Computed values

* 2H-MoSe<sub>2</sub> (space group P6<sub>3</sub>/mmc), bismuth substitutional on molybdenum: r2SCAN+rVV10 with HSE06 band edges (remark: not converged with the cell's size; spin-orbit coupling matters here, and is left out; a charge may not be stable; this method missed its lab check) (-1/-2) thermodynamic transition level above the valence band edge 1.15 eV, (-1/-2) thermodynamic transition level below the conduction band edge 0.24 eV
* alpha-Al2O3 (space group R-3c), Ca on Al's site next to Zn on Al's site, in its lowest form at each charge: DD-r2SCAN (remark: not checked against measurements) acceptor ionization energy (0/-1) 2.20 eV, pressure coefficient of ε(0/-1) − E<sub>V</sub> -5 meV/GPa, pressure coefficient of the energy separation from the (0/-1) level up to the CBM 55 meV/GPa